DFT results

r2SCAN meta-GGA gives NiPt2Cu5 (space group #47) an electronic DOS in a window of about ±0.2 eV centered on the Fermi energy of 0.642 states/eV per atom.